First-principles data

Within rev-vdW-DF2, SiI2 adsorbed on the mixed cobalt/silicon-terminated (100) face of CoSi already covered with 7.7 oxygen atoms per square nanometer (1.17 nm² cell) (remark: the surface itself rearranges; the layer rearranges into a higher form than its reference, and a lower one may exist; the layer has a lower arrangement that the search missed) is found to have a minimum adsorbate–surface I–Co distance of 2.58 Å, a minimum adsorbate–surface Si–Co distance of 2.20 Å, a shortest Si(adsorbate)–Si(surface) bond length of 2.66 Å, a minimum adsorbate–surface I–Si distance of 2.94 Å and a maximum I–Si bond distance in the adsorbate of 2.94 Å.
Within r²SCAN+rVV10, SiI4 adsorbate on the clean (0001) surface of cobalt (coverage 1.19 per nm², reacted: split into Si (on Co) and 4 × I (on Co), 4 I-Si bonds opened) is found to have a shortest I-Co bond length between adsorbate and surface of 2.60 Å and a shortest Si-Co bond length between adsorbate and surface of 2.25 Å.